{"formula": "the Ca vacancy on Al-terminated I4/mmm Al4Ca(112)", "case": "ideal cut, lowest-energy termination", "xc": "RPBE", "remark": "not checked against measurements", "effective formation energy for the stoichiometric composition of the bulk at 300 °C, relative to that bulk [eV]": 0.75}
{"formula": "Ti vacancy on Al/Ti-terminated L10 TiAl(110)", "case": "ideal bulk termination", "xc": "GGA-PBEsol", "remark": "not checked against measurements; uses lower magnetic states in which it wasn't relaxed", "effective formation energy for the stoichiometric composition of the bulk at 300 °C, relative to that bulk [eV]": 1.13}
{"formula": "tetragonal Zr2Si", "sg": "I4/mcm, #140", "case": "V_{Zr}", "xc": "r²SCAN", "remark": "this method missed its lab check on diffusion in compounds; uses lower magnetic states in which it wasn't relaxed", "effective defect formation energy in the stoichiometric compound at 300 °C [eV]": 3.82}
{"formula": "cubic AlRu", "sg": "Pm-3m, #221", "case": "Al–vacancy pair on the Ru sublattice", "xc": "r²SCAN", "remark": "this method missed its lab check on diffusion in compounds; uses lower magnetic states in which it wasn't relaxed", "effective defect formation energy in the stoichiometric compound at 300 °C [eV]": 2.30}
{"formula": "cubic ScAl3", "sg": "Pm-3m, #221", "case": "V_AlV_Sc", "xc": "r²SCAN", "remark": "this method missed its lab check on diffusion in compounds", "effective defect formation energy in the stoichiometric compound at 300 °C [eV]": 2.54}
{"formula": "tetragonal TiAl3", "sg": "I4/mmm, #139", "case": "Ti–vacancy pair on the Al sublattice, D0₂₂ phase", "xc": "GGA-PBEsol", "remark": "the same calculation in r2SCAN missed its lab check on diffusion in compounds; its lowest form is Ti vacancy plus 2 × Ti on Al's site", "effective defect formation energy in the stoichiometric compound at 300 °C [eV]": 3.21}
{"formula": "Al3Ta(101) surface Al vacancy (D022, Al-terminated)", "case": "bulk-terminated, minimum-surface-energy termination", "xc": "r²SCAN", "remark": "not checked against measurements; this ideal face wouldn't be stable in equilibrium", "effective formation energy for the stoichiometric composition of the bulk at 300 °C, relative to that bulk [eV]": 0.27}
{"formula": "single Si adatom on the Hf-terminated surface of the CuAl2-type Hf2Si(110) slab", "case": "surface atoms displaced to the lowest-energy structure found in the as-cut cell", "xc": "RPBE", "remark": "not checked against measurements; this form of the face wouldn't be stable in equilibrium", "effective formation energy for the stoichiometric composition of the bulk at 300 °C, relative to that bulk [eV]": 0.19}
{"formula": "CuAl", "sg": "C2/m", "case": "Cu on Al's site paired with one Al vacancy, cell with β = 125°", "xc": "RPBE", "remark": "the same calculation in r2SCAN missed its lab check on diffusion in compounds; its lowest form is Cu vacancy plus 2 × Cu on Al's site", "effective defect formation energy in the stoichiometric compound at 300 °C [eV]": 1.10}
{"formula": "adatom of tantalum on the C40 TaSi2(10-11) surface whose outermost layer is silicon", "case": "surface atoms displaced to the lowest-energy structure found in the as-cut cell", "xc": "RPBE", "remark": "not checked against measurements; its lowest form is Ta on Si's site plus Si adatom", "effective formation energy for the stoichiometric composition of the bulk at 300 °C, relative to that bulk [eV]": 1.43}
{"formula": "Ni adatom on Ni/Si-terminated fluorite NiSi2(110)", "case": "ideal bulk termination", "xc": "GGA-PBEsol", "remark": "not checked against measurements; which defect holds an off-stoichiometry is unsure; this ideal face wouldn't be stable in equilibrium", "effective formation energy for the stoichiometric composition of the bulk at 300 °C, relative to that bulk [eV]": 0.97}
{"formula": "Ni adatom on the Al/Ni-terminated (110) surface of CsCl-type NiAl", "case": "ideal bulk termination", "xc": "GGA-PBEsol", "remark": "not checked against measurements", "effective formation energy for the stoichiometric composition of the bulk at 300 °C, relative to that bulk [eV]": 1.53}
{"formula": "Al adatom on Al/V-terminated D022 Al3V(112)", "case": "ideal bulk termination", "xc": "GGA-PBEsol", "remark": "not checked against measurements; uses lower magnetic states in which it wasn't relaxed; this ideal face wouldn't be stable in equilibrium", "effective formation energy for the stoichiometric composition of the bulk at 300 °C, relative to that bulk [eV]": 0.67}
{"formula": "single Rh vacancy on Al-terminated RhAl(210) (CsCl type)", "case": "bulk-terminated, minimum-surface-energy termination", "xc": "GGA-PBEsol", "remark": "not checked against measurements", "effective formation energy for the stoichiometric composition of the bulk at 300 °C, relative to that bulk [eV]": 0.93}
{"formula": "the Os vacancy on Al-terminated CsCl-type OsAl(100)", "case": "ideal cut, lowest-energy termination", "xc": "GGA-PBEsol", "remark": "not checked against measurements", "effective formation energy for the stoichiometric composition of the bulk at 300 °C, relative to that bulk [eV]": 1.01}
{"formula": "cubic AlSc", "sg": "Pm-3m, #221", "case": "V_ScV_Al", "xc": "RPBE", "remark": "the same calculation in r2SCAN missed its lab check on diffusion in compounds", "effective defect formation energy in the stoichiometric compound at 300 °C [eV]": 1.47}